r2SCAN with a full core hole run on InGaZnO4 in the amorphous phase, O atom (neighbours Zn at 1.98 Å (which has 4 O), In at 2.09 Å (5 O), In at 2.16 Å (5 O), In at 2.16 Å (5 O)), defect-free, quenched sample 1, 1 eV broadening, energy scale calibrated to ZnO's measured peak (remark: not checked against measurements; a learned potential made the glass) finished: O K-edge absorption cross section at the 1st of 5 peaks = 0.98 Mb, O K-edge XAS intensity at the top of peak 2 of 5 (as a cross section) = 0.90 Mb, O K-edge XANES peak cross-section (peak 3 of 5) = 0.70 Mb, O K-edge absorption cross section at the 4th of 5 peaks = 0.55 Mb, O K-edge absorption cross section at the 5th of 5 peaks = 0.41 Mb